Calculated properties

compound  symmetry  method  result
Rb2NaNbS4  No. 2  r2SCAN+rVV10 shifted to the HSE06 gap  refractive index at 589 nm (at 22° from a) 2.17; refractive index at 589 nm (at 21° from b) 2.19; refractive index at 589 nm (at 15° from c) 2.23
Sr2Ge3O8  No. 14  r²SCAN  elastic constant (C44) 38.3 GPa; elastic constant (C55) 33.3 GPa; elastic constant (C66) 25.5 GPa; elastic constant (C15) 6.5 GPa; elastic constant (C25) -11.1 GPa; elastic constant (C35) -6.2 GPa
BaSr2RuO5  Immm  r²SCAN  electrons per atom (filled shells, Ba 5p) 5.9; band centre from the Fermi level (filled shells, Ba 5p) -13.01 eV; electrons per atom (filled shells, Ru 4d) 5.9; band centre from the Fermi level (filled shells, Ru 4d) -4.03 eV; electrons per atom (filled shells, O 2p) 5.1; band centre from the Fermi level (filled shells, O 2p) -3.79 eV
YScCu2Si2  P-3m1  r²SCAN  electrons per atom (filled shells, Y 4d) 2.1; band centre from the Fermi level (filled shells, Y 4d) -2.67 eV; electrons per atom (filled shells, Sc 3d) 1.9; band centre from the Fermi level (filled shells, Sc 3d) -2.47 eV; electrons per atom (filled shells, Cu 3d) 9.7; band centre from the Fermi level (filled shells, Cu 3d) -3.74 eV